LAK on r²SCAN geometries gives an O atom (bonded to 2 In and 1 Zn; 3.08 Å from the defect) at an O vacancy holding two H (charge 0; as two H on metals; the missing O was bonded to 3 Zn; nearest metals Zn at 1.6 Å, Zn at 2.1 Å, Zn at 2.3 Å, Zn at 3.1 Å and In at 3.7 Å) in amorphous InGaZnO4 (cooled at 270 K/ps) (remark: such values missed their lab check; a learned potential made the glass) a ¹⁷O quadrupole coupling C_Q (eQV_zz/h) of 3.35 MHz.